Simulation summary

Within transition-state theory on optB88-vdW//r²SCAN+rVV10, bis(ethylcyclopentadienyl)ruthenium adsorbed on a full inhibitor layer of aniline (bound by aniline + OH* → C6H6N* + H2O; 4.5 per nm²), less one molecule per cell, on amorphous Al2O3 with 7.2 OH per nm² (1.11 nm² cell, gas at 10 Pa) (remark: not checked against measurements; crowded by its periodic images; one patch of a glass that a learned potential made; the slab has a lower form; with estimated vibrations) is found to have a log10 of the fractional coverage of physisorbed or chemisorbed intact molecules in equilibrium with the gas at 250 °C, not counting reactions of -5.9.
RuO4 adsorbed on a full inhibitor layer of pyrrole (bound by pyrrole → C4H4N* + ½ H2; 4.0 per nm²) on bare Cu(111) surface (A = 1.48 nm², P = 10 Pa) was studied in transition-state theory on r²SCAN+rVV10 (remark: not checked against measurements; with estimated vibrations), where its log10 of the fractional coverage of physisorbed or chemisorbed intact molecules in equilibrium with the gas at 250 °C, not counting reactions equals 0.0.